Calculated properties

According to harmonic transition-state theory on RPBE//rev-vdW-DF2, the reaction Ru(C2H5)Cp(CO)2* → Ru(C2H5)Cp(CO)* + CO* on Ru(0001) precovered with 7.5 NH per nm² (lateral cell area: 1.59 nm²) (remark: the layer has a lower arrangement that the search missed; may be too fast, as any rise to the separated fragments isn't counted; the reactant is unbound in this method, so this means little) has a decadic logarithm of the forward rate coefficient in s⁻¹ at 200 °C of 9.4, a decadic logarithm of the forward rate coefficient in s⁻¹ at 300 °C of 10.0 and a decadic logarithm of the forward rate coefficient in s⁻¹ at 400 °C of 10.4.